First-principles data

When Zr-substituted 2H-MoS2 (P63/mmc, 4.17% of Mo replaced, N_Zr = 7.7×10²⁰ cm⁻³) (layered bulk crystal, neutral dopants repeated periodically, lattice constants of the undoped crystal (r2SCAN+rVV10), site symmetry -6m2) is calculated with r2SCAN+rVV10 (remark: not checked against measurements), the mean bond distance between the zirconium atom and its first neighbours is 2.510 Å, the magnitude of the Zr off-centring from the lattice site is 0.00 Å and the mean radius R1 of the replaced atom's first coordination shell in the dopant-free host is 2.405 Å.
We ran r2SCAN meta-GGA on Zr_Mg-doped MgZnO2 (Pmc21) at 6.25% site fraction, 1.3×10²¹ Zr/cm³ (ordered alloy, periodic array of neutral dopants, at the undoped r2SCAN lattice, site symmetry m) (remark: not checked against measurements) and found that its mean bond distance between the zirconium atom and its first neighbours is 1.986 Å, its smallest interatomic separation between Zr and its nearest neighbors (NN) is 1.983 Å, its longest first-neighbour distance around the zirconium atom is 1.994 Å, its magnitude of the Zr off-centring from the lattice site is 0.11 Å and its mean radius R1 of the replaced atom's first coordination shell in the dopant-free host is 1.964 Å.